Calculated properties

| crystal | space group | case | functional | result |
|---|---|---|---|---|
| ZrNi2Si2 | No. 139 | -1.2% (001) biaxial strain | DFT-LDA | density of states within about 0.2 eV of the Fermi level 0.607 states/eV per atom; energy relative to the unstrained cell 3.057 meV/atom; mean in-plane stress, positive in tension -3.101 GPa |
| PtCd5 | No. 65 | constrained to the PtAu5 lattice | r2SCAN meta-GGA | density of states within about 0.2 eV of the Fermi level 0.228 states/eV per atom |